Calculated properties

Ge on Si's site near the interface of SiO2 on Si0.5Ge0.5(001) strained to Si, 4-coordinated site (all O) in amorphous SiO2, 5.8 Å away from interface 1; TASK (remark: one site in one model; shallow levels aren't counted); stable charge across the gap of Si0.5Ge0.5 0.00 e